Calculated properties

Task: estimate the r2SCAN+rVV10 result for an isolated slab with 8 metal-atom layers built from bulk P21/c ZrO₂ in the (011) orientation (bare slab, in-plane cell relaxed, areas from the unrelaxed cell) (remark: not checked against measurements).
Answer: layer-resolved ECoN averaged over both slab faces, cation layer 1 from the surface 5.3, layer-resolved ECoN averaged over both slab faces, cation layer 2 from the surface 6.3, layer-resolved ECoN averaged over both slab faces, cation layer 3 from the surface 6.8 and layer-resolved ECoN averaged over both slab faces, cation layer 4 from the surface 6.8

Q: What does DFT-r2SCAN give for Ni-site P at the commensurate NiAl(110)/3C-SiC(111) heterointerface, Si-terminated on the SiC side (substituting on the most compressed Ni site, one solute atom per 1.16 nm², matched at 10:14 surface cells, rotated by 10.9°, SiC strained by 1.4% and -0.6%) (remark: not checked against measurements; an idealized interface, with no sites tried inside the SiC)?
A: The solute segregation energy, referenced to a substitutional site in bulk NiAl (negative values favour segregation) is -0.07 eV.